Calculated properties

1. polar Pca2₁ orthorhombic Hf0.5Zr0.5O2, (101) film, -3% biaxial strain, one Hf16Zr16O64 SQS: r2SCAN+rVV10 mean polar shift of the anions from ideal fluorite positions 0.308 Å